DFT results

* zircon-type HfSiO4, Ar_i center: DFT (r2SCAN) dNN(Ar–O) at q = 0 2.30 angstrom, dNN(Ar–O) at q = -2 2.36 angstrom